Computed values

Calculations on the rhombohedral PtTe(10-11) surface (R-3m) (film thickness 10.1 Å) with DFT-PBEsol yield a mean distance to the nearest neighbour of 2.571 Å, a distance between the film's outermost nuclei of 10.61 Å and a shortest distance between two atoms of 2.561 Å. With DFT-r2SCAN, we obtain for the fcc Ir(110) surface (Fm-3m) (film thickness 16.3 Å) a mean distance to the nearest neighbour of 2.660 Å, a distance between the film's outermost nuclei of 14.72 Å and a shortest distance between two atoms of 2.612 Å. With DFT-PBEsol, we obtain for the orthorhombic Sc2TaNbO8(001) surface (Immm) (film thickness 6.8 Å) a mean distance to the nearest neighbour of 1.956 Å, a distance between the film's outermost nuclei of 6.174 Å and a shortest distance between two atoms of 1.874 Å. Calculations on the orthorhombic IrCo5(010) surface (Cmmm) (film thickness 10.5 Å) with DFT-PBEsol yield a mean distance to the nearest neighbour of 2.452 Å, a distance between the film's outermost nuclei of 8.749 Å and a shortest distance between two atoms of 2.410 Å. Calculations on the orthorhombic Ni2GeSi(010) surface (Pmc21) (film thickness 11.2 Å) with DFT-PBEsol yield a mean distance to the nearest neighbour of 2.279 Å, a distance between the film's outermost nuclei of 9.778 Å and a shortest distance between two atoms of 2.211 Å. With DFT-PBE, we obtain for the trigonal SiWN2(11-20) surface (P3m1) (film thickness 7.2 Å) a mean distance to the nearest neighbour of 1.843 Å, a distance between the film's outermost nuclei of 6.452 Å and a shortest distance between two atoms of 1.726 Å. With DFT-PBEsol, we obtain for the monoclinic Zr4CN3(010) surface (C2/m) (film thickness 8.0 Å) a mean distance to the nearest neighbour of 2.172 Å, a distance between the film's outermost nuclei of 6.272 Å and a shortest distance between two atoms of 2.067 Å. Calculations on the monoclinic W3Mo2(001) surface (C2/m) (film thickness 14.9 Å) with DFT-PBEsol yield a mean distance to the nearest neighbour of 2.663 Å, a distance between the film's outermost nuclei of 13.55 Å and a shortest distance between two atoms of 2.584 Å. With rev-vdW-DF2, we obtain for a sheet of CaSiTe3 (R3m) (1 layer) a mean distance to the nearest neighbour of 2.907 Å, a height between the outermost atoms of 7.610 Å and a lattice constant a of 3.947 Å. Calculations on the rhombohedral InGaO3(0001) surface (R-3) (film thickness 9.4 Å) with DFT-PBEsol yield a mean distance to the nearest neighbour of 1.986 Å, a distance between the film's outermost nuclei of 7.197 Å and a shortest distance between two atoms of 1.907 Å. Calculations on the (111) surface of L12 Fe3Pt (Pm-3m) (8.5 Å film) with DFT-PBEsol yield a mean distance to the nearest neighbour of 2.567 Å, a distance between the film's outermost nuclei of 6.359 Å and a shortest distance between two atoms of 2.541 Å. Calculations on the monoclinic Ga3AlN3P(010) surface (Cm) (film thickness 5.0 Å) with DFT-r2SCAN yield a mean distance to the nearest neighbour of 1.926 Å, a distance between the film's outermost nuclei of 4.374 Å and a shortest distance between two atoms of 1.825 Å.